Calculated properties

We ran r²SCAN on an O atom (bonded to 2 Ga and 1 Zn; 3.50 Å from the defect) at an O vacancy (charge 0; the missing O was bonded to 1 In, 1 Ga and 1 Zn; nearest metals Ga at 1.7 Å, Zn at 1.7 Å, In at 2.9 Å, Ga at 3.1 Å and Ga at 3.2 Å) in amorphous In-Ga-Zn oxide (In:Ga:Zn = 1:2:1) (remark: such values missed their lab check; a learned potential made the glass; includes a lasting rearrangement of the glass) and found that its ¹⁷O quadrupole coupling C_Q (eQV_zz/h) is 4.61 MHz and its asymmetry parameter of the nuclear quadrupole interaction is 0.66.

We ran HSE06 on r2SCAN geometries on an O atom (bonded to 2 In and 1 Ga; 2.67 Å from the defect) at an O vacancy holding two H (charge 0; as two H on metals; the missing O was bonded to 1 In and 2 Ga; nearest metals Ga at 2.1 Å, In at 2.1 Å, Ga at 2.4 Å, Ga at 3.2 Å and In at 3.7 Å) in amorphous mixed oxide of indium, gallium and zinc in the atomic proportions 3:2:1 (remark: such values missed their lab check; a learned potential made the glass) and found that its ¹⁷O quadrupole coupling C_Q (eQV_zz/h) is 4.52 MHz.

We ran HSE06 on r2SCAN geometries on an O atom (bonded to 1 In and 2 Ga at 1.85 to 2.12 Å) in amorphous mixed oxide of indium, gallium and zinc in the atomic proportions 1:4:1 (pristine, quenched model 3) (remark: such values missed their lab check; a learned potential made the glass) and found that its ¹⁷O quadrupole coupling C_Q (eQV_zz/h) is 5.89 MHz.

When an O atom (bonded to 1 Ga and 2 Zn; to 1 Ga and 3 Zn without the defect; 3.69 Å from the defect) at interstitial H (charge -1; as a hydroxyl; nearest metals Ga at 2.3 Å, Zn at 2.6 Å, Zn at 2.7 Å, Ga at 2.7 Å and Ga at 3.4 Å) in amorphous Ga-Zn oxide (Ga:Zn = 1:5) is calculated with HSE06 on r2SCAN geometries (remark: such values missed their lab check; a learned potential made the glass; metals trap two of the electrons, and in HSE06 such forms are almost never as stable as charge +1), the ¹⁷O quadrupole coupling C_Q (eQV_zz/h) is 4.30 MHz.

When an O atom (bonded to 3 In; to 2 In and 1 Ga without the defect; 3.33 Å from the defect) at an O vacancy holding two H (charge 0; as two H on metals; the missing O was bonded to 2 In and 2 Ga; nearest metals In at 1.9 Å, Ga at 2.1 Å, In at 2.1 Å, Ga at 2.9 Å and Ga at 3.4 Å) in a-InGaO (In:Ga = 2:1) is calculated with r²SCAN (remark: such values missed their lab check; a learned potential made the glass; includes a lasting rearrangement of the glass), the ¹⁷O quadrupole coupling C_Q (eQV_zz/h) is -2.82 MHz and the asymmetry parameter of the nuclear quadrupole interaction is 0.82.

We ran LAK on r2SCAN geometries on an O atom (bonded to 3 Zn; 3.44 Å from the defect) at interstitial H (charge -1; as a hydroxyl; nearest metals Zn at 2.4 Å, Ga at 2.6 Å, Zn at 2.6 Å, Ga at 2.6 Å and Zn at 3.0 Å) in a-GaZnO (Ga:Zn = 1:2) (remark: such values missed their lab check; a learned potential made the glass; metals trap two of the electrons, and in HSE06 such forms are almost never as stable as charge +1) and found that its ¹⁷O quadrupole coupling C_Q (eQV_zz/h) is 4.43 MHz.

We ran r²SCAN on an O atom (bonded to 1 In, 1 Ga and 1 Zn; 3.89 Å from the defect) at interstitial H (charge -1; as H on metal; nearest metals Ga at 1.8 Å, In at 1.9 Å, Zn at 3.0 Å, In at 3.4 Å and In at 3.4 Å) in amorphous mixed oxide of indium, gallium and zinc in the atomic proportions 3:1:1 (remark: such values missed their lab check; a learned potential made the glass; usually not the lowest form at this charge) and found that its ¹⁷O quadrupole coupling C_Q (eQV_zz/h) is 5.26 MHz and its asymmetry parameter of the nuclear quadrupole interaction is 0.31.

We ran HSE06 on r2SCAN geometries on an O atom (bonded to 1 In and 3 Zn; 3.14 Å from the defect) at an O vacancy holding one H (charge -1; as H on metal; the missing O was bonded to 3 Zn; nearest metals Zn at 1.7 Å, Zn at 1.7 Å, Zn at 2.8 Å, Zn at 3.1 Å and In at 3.1 Å) in amorphous In-Zn oxide (In:Zn = 1:2) (remark: such values missed their lab check; a learned potential made the glass; it may ionize in a larger cell; metals trap two of the electrons, and in HSE06 such forms are almost never as stable as charge +1; includes a lasting rearrangement of the glass) and found that its ¹⁷O quadrupole coupling C_Q (eQV_zz/h) is 1.90 MHz.

We ran r²SCAN on an O atom (bonded to 3 Ga; 3.95 Å from the defect) at an O vacancy (charge 0; the missing O was bonded to 3 Ga; nearest metals Ga at 1.4 Å, Ga at 1.7 Å, Ga at 2.3 Å, Ga at 3.0 Å and Ga at 3.6 Å) in amorphous Ga2O3 (remark: such values missed their lab check; a learned potential made the glass) and found that its ¹⁷O quadrupole coupling C_Q (eQV_zz/h) is 5.47 MHz and its asymmetry parameter of the nuclear quadrupole interaction is 0.30.

When an O atom (bonded to 4 In; to 3 In without the defect; 3.33 Å from the defect) at an O vacancy (charge 0; the missing O was bonded to 2 In and 1 Zn; nearest metals Zn at 1.7 Å, In at 2.1 Å, In at 2.5 Å, Zn at 2.7 Å and In at 3.0 Å) in a-InZnO (In:Zn = 5:1) is calculated with LAK on r2SCAN geometries (remark: such values missed their lab check; a learned potential made the glass; it may ionize in a larger cell), the ¹⁷O quadrupole coupling C_Q (eQV_zz/h) is -2.54 MHz.

We ran r²SCAN on an O atom (bonded to 2 Ga and 1 Zn at 1.81 to 2.01 Å) in InGaZnO4 quenched into the amorphous state at 3 K ps⁻¹ (pristine, quenched model 6) (remark: such values missed their lab check; a learned potential made the glass) and found that its ¹⁷O quadrupole coupling C_Q (eQV_zz/h) is 5.20 MHz and its asymmetry parameter of the nuclear quadrupole interaction is 0.36.

When an O atom (bonded to 1 In and 2 Ga at 1.83 to 2.13 Å) in a-InGaO (In:Ga = 1:5) (pristine, quenched model 5) is calculated with r²SCAN (remark: such values missed their lab check; a learned potential made the glass), the ¹⁷O quadrupole coupling C_Q (eQV_zz/h) is 5.08 MHz and the asymmetry parameter of the nuclear quadrupole interaction is 0.82.

When an O atom (bonded to 3 Ga at 1.86 to 1.90 Å) (the 2nd highest in coupling of 3 such) in a-GaZnO (Ga:Zn = 5:1) (pristine, quenched model 7) is calculated with HSE06 on r2SCAN geometries (remark: such values missed their lab check; a learned potential made the glass), the ¹⁷O quadrupole coupling C_Q (eQV_zz/h) is 5.80 MHz.

We ran HSE06 on r2SCAN geometries on an O atom (bonded to 4 In; 2.74 Å from the defect) at an O vacancy (charge +2; the missing O was bonded to 3 In; nearest metals In at 2.0 Å, In at 2.5 Å, In at 3.4 Å, In at 3.5 Å and In at 3.7 Å) in amorphous In-Zn oxide (In:Zn = 2:1) (remark: such values missed their lab check; a learned potential made the glass) and found that its ¹⁷O quadrupole coupling C_Q (eQV_zz/h) is 1.67 MHz.

When an O atom (bonded to 3 Ga and 1 Zn; to 2 Ga and 2 Zn without the defect; 2.16 Å from the defect) at an O vacancy (charge +2; the missing O was bonded to 2 Ga and 1 Zn; nearest metals Ga at 2.1 Å, Zn at 2.1 Å, Ga at 2.5 Å, Zn at 2.8 Å and Ga at 3.1 Å) in amorphous Ga-Zn oxide (Ga:Zn = 2:1) is calculated with HSE06 on r2SCAN geometries (remark: such values missed their lab check; a learned potential made the glass; includes a lasting rearrangement of the glass), the ¹⁷O quadrupole coupling C_Q (eQV_zz/h) is 2.53 MHz.

When an O atom (bonded to 3 In and 1 Ga; 3.01 Å from the defect) at interstitial H (charge -1; as a hydroxyl; nearest metals Ga at 2.4 Å, In at 2.6 Å, In at 2.7 Å, In at 2.7 Å and In at 3.2 Å) in amorphous mixed oxide of indium, gallium and zinc in the atomic proportions 10:1:1 is calculated with r²SCAN (remark: such values missed their lab check; a learned potential made the glass; metals trap two of the electrons, and in HSE06 such forms are almost never as stable as charge +1; includes a lasting rearrangement of the glass), the ¹⁷O quadrupole coupling C_Q (eQV_zz/h) is -4.00 MHz and the asymmetry parameter of the nuclear quadrupole interaction is 0.60.

When an O atom (bonded to 1 Ga and 3 Zn; 3.63 Å from the defect) at an O vacancy (charge 0; the missing O was bonded to 4 Zn; nearest metals Zn at 1.6 Å, Zn at 1.8 Å, Zn at 1.9 Å, Zn at 2.6 Å and Ga at 3.5 Å) in amorphous mixed oxide of indium, gallium and zinc in the atomic proportions 1:3:6 is calculated with LAK on r2SCAN geometries (remark: such values missed their lab check; a learned potential made the glass), the ¹⁷O quadrupole coupling C_Q (eQV_zz/h) is 1.39 MHz.

When an O atom (bonded to 1 In and 2 Ga at 1.82 to 2.11 Å) in a-InGaO (In:Ga = 1:2) (pristine, quenched model 4) is calculated with r²SCAN (remark: such values missed their lab check; a learned potential made the glass), the ¹⁷O quadrupole coupling C_Q (eQV_zz/h) is 5.64 MHz and the asymmetry parameter of the nuclear quadrupole interaction is 0.29.

When an O atom (bonded to 3 Ga; 3.66 Å from the defect) at an O vacancy (charge 0; the missing O was bonded to 3 Ga; nearest metals Ga at 1.5 Å, Ga at 1.9 Å, Ga at 2.1 Å, Zn at 3.2 Å and Zn at 3.6 Å) in a-GaZnO (Ga:Zn = 1:1) is calculated with LAK on r2SCAN geometries (remark: such values missed their lab check; a learned potential made the glass; includes a lasting rearrangement of the glass), the ¹⁷O quadrupole coupling C_Q (eQV_zz/h) is 5.32 MHz.

When an O atom (bonded to 3 In and 1 Ga at 1.96 to 2.37 Å) in amorphous mixed oxide of indium, gallium and zinc in the atomic proportions 2:3:1 (pristine, quenched model 3) is calculated with r²SCAN (remark: such values missed their lab check; a learned potential made the glass), the ¹⁷O quadrupole coupling C_Q (eQV_zz/h) is 2.53 MHz and the asymmetry parameter of the nuclear quadrupole interaction is 0.59.

We ran HSE06 on r2SCAN geometries on an O atom (bonded to 1 In and 3 Zn at 1.95 to 2.14 Å) in a-InZnO (In:Zn = 1:3) (pristine, quenched model 7) (remark: such values missed their lab check; a learned potential made the glass) and found that its ¹⁷O quadrupole coupling C_Q (eQV_zz/h) is 1.81 MHz.

When an O atom (bonded to 1 In and 3 Zn; 3.91 Å from the defect) at an O vacancy (charge +2; the missing O was bonded to 1 Ga and 3 Zn; nearest metals Ga at 1.8 Å, Zn at 2.0 Å, Zn at 2.3 Å, Zn at 2.5 Å and Ga at 2.9 Å) in amorphous mixed oxide of indium, gallium and zinc in the atomic proportions 1:1:4 is calculated with r²SCAN (remark: such values missed their lab check; a learned potential made the glass), the ¹⁷O quadrupole coupling C_Q (eQV_zz/h) is 2.35 MHz and the asymmetry parameter of the nuclear quadrupole interaction is 0.50.

We ran HSE06 on r2SCAN geometries on an O atom (bonded to 1 In, 1 Ga and 2 Zn; 3.54 Å from the defect) at an O vacancy with one H 2.2 Å away (charge -1; as H on metal; the missing O was bonded to 2 In and 1 Zn; the metals nearest to the vacant site are Zn at 1.7 Å, In at 2.0 Å, In at 2.4 Å, Zn at 2.9 Å and Ga at 3.5 Å) in amorphous mixed oxide of indium, gallium and zinc in the atomic proportions 2:1:2 (remark: such values missed their lab check; a learned potential made the glass; metals trap two of the electrons, and in HSE06 such forms are almost never as stable as charge +1) and found that its ¹⁷O quadrupole coupling C_Q (eQV_zz/h) is -2.43 MHz.

We ran r²SCAN on an O atom (bonded to 3 Zn at 1.89 to 1.91 Å) in amorphous mixed oxide of indium, gallium and zinc in the atomic proportions 2:1:3 (pristine, quenched model 7) (remark: such values missed their lab check; a learned potential made the glass) and found that its ¹⁷O quadrupole coupling C_Q (eQV_zz/h) is 4.46 MHz and its asymmetry parameter of the nuclear quadrupole interaction is 0.54.